Simulation summary

Task: estimate the RPBE result for Re at the Σ13 (510)[001] STGB in bcc Mo (0.76 nm² per solute atom) (remark: the same calculation in r2SCAN missed its lab check).
Answer: solute segregation energy to the lowest-energy site from a substitutional site in bulk Mo (negative if bound) -0.27 eV